{"formula": "Ti6Rh2MnCo3", "sg": "I4mm, #107", "xc": "GGA-PBEsol", "energy of mixing from Ti3RhCo2 and Ti3RhMn2 in the P4/mmm structure [meV/atom]": -13.28, "Poisson's ratio (Hill average)": 0.356, "longitudinal speed of sound in a polycrystal [km/s]": 5.993, "transverse speed of sound in a polycrystal [km/s]": 2.831, "elastic Debye temperature [K]": 400.9}
{"formula": "BeZnS2", "sg": "R3m, #160", "case": "+0.8% biaxial strain in the (0001) plane", "xc": "r²SCAN", "energy relative to the unstrained cell [meV/atom]": 1.145, "mean in-plane stress, positive in tension [GPa]": 1.446}
{"formula": "SrAu2GeS2Se2", "sg": "C2, #5", "case": "on the lattice of SrAg2GeS2Se2", "xc": "GGA-PBEsol", "lowest optical phonon at the zone centre (negative if imaginary) [cm⁻¹]": 12.88}
{"formula": "TaNbRu3Co3", "sg": "P4mm, #99", "xc": "SevenNet-0 (machine-learned potential)", "volume [Å³ per atom]": 13.5}
{"formula": "ScHf2B6", "sg": "P6/mmm, #191", "xc": "r²SCAN", "density of states within about 0.2 eV of the Fermi level [states/eV per atom]": 0.144, "shear modulus (Hill average) [GPa]": 246.0, "Young's modulus (Hill average) [GPa]": 550.3, "elastic constant C11 [GPa]": 600.3, "elastic constant C12 [GPa]": 52.43, "elastic constant C13 [GPa]": 101.7}
{"formula": "In3GaPSb3", "sg": "Amm2, #38", "xc": "HISS+SOC", "volume [Å³ per atom]": 30.5}
{"formula": "Ba2Au2Zn", "sg": "Immm, #71", "xc": "WC", "remark": "doubtful: it includes the strain energy of another functional's geometry", "formation energy [eV per atom]": -0.55}
{"formula": "MgHf3O4", "sg": "Pm-3m, #221", "case": "on the lattice of MgHf3N4", "xc": "HSE06", "lowest optical phonon at the zone centre (negative if imaginary) [cm⁻¹]": -420.4}